Sr2Pd3Cu [R-3m] | DFT-r2SCAN | plasma frequency 3.91 eV | rms Fermi velocity 5.48 ×10⁵ m/s | resistivity times mean free path 18.8 ×10⁻¹⁶ Ω m² | lowest plasma frequency 3.77 eV | highest plasma frequency 4.18 eV | resistivity times mean free path along best axis 16.8 ×10⁻¹⁶ Ω m²
PtCuLa₂O₆ [C2/m, monoclinic] | r2SCAN+U | energy above hull 10 meV/atom | density 8.31 g/cm³ | formation energy with spin-orbit coupling -2.347 eV/atom
CuAg₂CaF₆ [P2₁/c, monoclinic] | DFT-r2SCAN | site moments (Cu) 0.78 μB
BiZnSr₂Sb [Cmc2₁, orthorhombic] | r2SCAN+rVV10 | field gradient Vzz (Zn) -2.31 ×10²¹ V/m² | field gradient's asymmetry (Zn) 0.77 | quadrupole coupling size (Zn) 6.82 MHz | highest NQR line (Zn) 1.87 MHz | field gradient Vzz (Bi) -48.1 ×10²¹ V/m² | field gradient's asymmetry (Bi) 0.72
Tl₂IrNaH₆ [P3̄m1, trigonal] | DFT-r2SCAN | field gradient Vzz (Na) -3.37 ×10²¹ V/m² | field gradient's asymmetry (Na) 0.00 | quadrupole coupling size (Na) 8.48 MHz | highest NQR line (Na) 4.24 MHz | field gradient Vzz (Tl) 7.42 ×10²¹ V/m² | field gradient's asymmetry (Tl) 0.00
Zn₂AgF₆ [P4₂/mnm, tetragonal] | DFT-r2SCAN | gap slope with pressure 6.8 meV/GPa | calculated gap slope with log volume -0.75 eV | calculated least direct gap slope with log volume -0.79 eV | log moment slope with log volume 0.09 | hydrostatic bulk modulus 109 GPa
Mn₂ScGe₂ [I4/mmm, tetragonal] | DFT-r2SCAN | nearest neighbours (Ge–Ge) 2.41 Å | nearest neighbours (Mn–Ge) 2.48 Å | nearest neighbours (Sc–Ge) 3.01 Å
IrRh₃Nb₄ [Pmmm, orthorhombic] | DFT-r2SCAN | volume 15.7 Å³ per atom
NaCoTiSe3 [P21/m] | DFT-r2SCAN | Curie Weiss temperature -284 K
HgAsP [P1, triclinic] | DFT-r2SCAN | mean electron effective mass 0.33 electron masses
Ca4RhPt [C2/c] | DFT-r2SCAN | plasma frequency 2.74 eV | rms Fermi velocity 4.13 ×10⁵ m/s | resistivity times mean free path 28.6 ×10⁻¹⁶ Ω m² | lowest plasma frequency 2.25 eV | highest plasma frequency 3.34 eV | resistivity times mean free path along best axis 20.4 ×10⁻¹⁶ Ω m²
Sn₂CuNiLa [P4/nmm, tetragonal] | DFT-r2SCAN | interband ε2 (3 eV) 13 | interband ε2 (5 eV) 8.3
IrLa₄PSe₂ [P2/m, monoclinic] | r2SCAN+rVV10 | colour CIELAB (L*) 64 | colour CIELAB (a*) -4 | colour CIELAB (b*) -6 | colour CIELAB (C*) 7
Ga₃Au₄ScSr₂ [P4̄m2, tetragonal] | DFT-r2SCAN | mean Bader basin volume (Sr) 19.2 Å³ | mean Bader basin volume (Sc) 12.8 Å³ | mean Bader basin volume (Au) 28.8 Å³ | mean Bader basin volume (Ga) 18.2 Å³
C₁₈H₁₄ClN₃O₃ [P1̄, triclinic] | r2SCAN+rVV10 | calculated least direct gap 3.36 eV
ordered LiHg₀.₂Cd₀.₈ [P4/mmm, tetragonal] | DFT-r2SCAN | mean interband ε2 from 800 to 2500 nm 23
Li4HfVO6 [C2] | r2SCAN+U | net magnetic moment 0.00 μB per atom
In₂Pd₃Na₃ [P6̄2m, hexagonal] | DFT-r2SCAN | colour CIELAB (L*) 76 | colour CIELAB (a*) 0.00 | colour CIELAB (b*) -2 | colour CIELAB (C*) 2
monoclinic arsenic(III) selenide | DFT-HSE06 | calculated least direct gap 2.24 eV | calculated band gap with spin-orbit coupling 1.99 eV [experiment: band gap 1.8 eV; As2Se3 (phase not stated): smallest direct gap 2.2 eV (single crystal, optical absorption and photoconduction)]
Pt₄Y₃Ca [Pm, monoclinic] | DFT-r2SCAN | absorption of a small sphere in water (400 to 700 nm) 15 μm²/μm³ | absorption of a small sphere in water (700 to 1350 nm) 6.9 μm²/μm³
Sn₂AgSr₃ [Pnma, orthorhombic] | DFT-r2SCAN | field gradient Vzz (Ag) 16.4 ×10²¹ V/m² | field gradient's asymmetry (Ag) 0.12
DySrCsCl₆ [P312, trigonal] | r2SCAN+rVV10 shifted to the HSE06 gap (remark: 4f levels left out) | onset of direct absorption at 1 per μm 7.05 eV | calculated onset above band gap 0.05 eV | onset of direct absorption at 10 per μm 7.16 eV | direct absorption at 589 nm 0.00 per μm | efficiency of an ideal solar cell 0.5 μm thick by direct absorption 0.0 %
AuPtYLa [Amm2, orthorhombic] | DFT-r2SCAN | width of hyperbolic range 0.00 eV | mean interband ε2 from 800 to 2500 nm 33
Nb₅O₉ [P1̄, triclinic] | DFT-r2SCAN | calculated band gap 0.00 eV
Ca2MnO4 [Pbam] | r2SCAN+U | quadrupole coupling size (Mn) 73.9 MHz | highest NQR line (Mn) 21.7 MHz
VCr3Pt12 [P4/mmm] | DFT-r2SCAN | states at the Fermi level 1.18 per eV per atom
AgLaTeSe [R3̄m, rhombohedral] | r2SCAN+rVV10 shifted to the HSE06 gap | calculated onset above band gap 0.24 eV | onset of direct absorption at 10 per μm 2.85 eV | direct absorption at 589 nm 0.00 per μm | efficiency of an ideal solar cell 0.5 μm thick by direct absorption 13.2 %
Eu₇H₁₂Br₂ [P6̄, hexagonal] | DFT-r2SCAN | electrons per atom (filled shells, Eu 5d) 1.3 | band centre from the valence band top (filled shells, Eu 5d) -4.22 eV | electrons per atom (filled shells, Eu 4f) 6.9 | band centre from the valence band top (filled shells, Eu 4f) -0.19 eV | electrons per atom (filled shells, H 1s) 1.2 | band centre from the valence band top (filled shells, H 1s) -4.12 eV
TiHf₅C₆ [C2/m, monoclinic] | DFT-r2SCAN | unscreened plasma energy of free electrons 3.65 eV | lowest plasmon 16.54 eV | sunlight absorbed by an opaque piece 51 % | daylight through a 10 nm film 32 % | width of hyperbolic range 0.00 eV | mean interband ε2 from 800 to 2500 nm 25
Sn₅PbBr₁₂ [C2/m, monoclinic] | r2SCAN+rVV10 | field gradient Vzz (Pb) 5.32 ×10²¹ V/m² | field gradient's asymmetry (Pb) 0.00
HfFeAs [P4/nmm] | DFT-r2SCAN | mean Bader charge (Hf) 1.36 e | mean Bader charge (Fe) 0.21 e | mean Bader charge (As) -1.57 e
TlNaIBr [R3m, rhombohedral] | DFT-r2SCAN | r2SCAN gap without the coupling 3.00 eV